hexagonal TaNb₂B₆ (space group #191) | r²SCAN | shear modulus 213 GPa | Young's modulus 518 GPa | Poisson ratio 0.21 | density 8.66 g/cm³ | hydrostatic bulk modulus 301 GPa | universal anisotropy index 0.25
Pd4Zn (space group Fdd2) | r²SCAN | states at the Fermi level per eV per atom of its element (Pd 4d) 1.18 | states at the Fermi level per eV per atom of its element (Zn 3d) 0.007
orthorhombic GeSCl₂ (space group #52) | r²SCAN+rVV10 | volume 26.8 Å³ per atom
tetragonal BaAg₂SiO₄ (space group #121) | r²SCAN | volume 14.7 Å³ per atom
monoclinic Co₃V(PO₄)₄ (space group #6) | r²SCAN+U | electrons per atom (filled shells, O 2p) 5.0 | band centre from the valence band top (filled shells, O 2p) -4.01 eV
tetragonal BaAgSn₃ (space group #107) | r²SCAN | absorption of a small sphere in water (400 to 700 nm) 14 μm²/μm³ | absorption of a small sphere in water (700 to 1350 nm) 4.4 μm²/μm³
orthorhombic NbRhPt₃ (space group #63) | r²SCAN | mean Bader basin volume (Nb) 11.6 Å³ | mean Bader basin volume (Rh) 14.6 Å³ | mean Bader basin volume (Pt) 16.7 Å³
orthorhombic Ag₂TeSe₃ (space group #71) | r²SCAN | mean Bader charge (Ag) 0.41 e | mean Bader charge (Te) 0.70 e | mean Bader charge (Se) -0.50 e
Mg₇Si₂O₈(OH)₆ phase A | r²SCAN | bulk over shear modulus 1.49 | longitudinal sound speed 8.18 km/s | transverse sound speed 4.87 km/s | mean sound speed 5.39 km/s | Debye temperature 778 K | minimum lattice thermal conductivity 2.3 W/(m K)
tetragonal Na₂BaPa₂O₇ (space group #139) | r²SCAN shifted to the HSE06 gap | refractive index at 589 nm (across c) 1.89 | refractive index at 589 nm (along c) 1.93
tetragonal TaPd₄Cu₃ (space group #139) | r²SCAN | unscreened plasma energy of free electrons 3.70 eV | least unscreened plasma energy over polarisations 3.46 eV | sunlight absorbed by an opaque piece 40 % | daylight through a 10 nm film 12 % | width of hyperbolic range 0.00 eV | mean interband ε2 from 800 to 2500 nm 29
orthorhombic RaPaO₃ (space group #62) | r²SCAN | net magnetic moment 0.00 μB per atom
rhombohedral La₂PdAl (space group #160) | r²SCAN | states at the Fermi level 0.93 per eV per atom
monoclinic C₆H₁₀GdN₃O₁₁P₂ (space group #15) | r²SCAN+rVV10 | energy above hull 302 meV/atom | cohesive energy 4.88 eV/atom | density 2.51 g/cm³
tetragonal Sr₂PdCu₄Si₃ (space group #115) | r²SCAN | field gradient Vzz (Sr) -1.04 ×10²¹ V/m² | field gradient's asymmetry (Sr) 0.65 | quadrupole coupling size (Sr) 7.70 MHz | highest NQR line (Sr) 1.24 MHz | field gradient Vzz (Pd) 5.87 ×10²¹ V/m² | field gradient's asymmetry (Pd) 0.00
PtGa2Br8 (space group C2/m) | r²SCAN+rVV10 shifted to the HSE06 gap | refractive index at 589 nm (at 30° from c) 1.95 | refractive index at 589 nm (along b) 1.98 | refractive index at 589 nm (at 35° from a) 2.14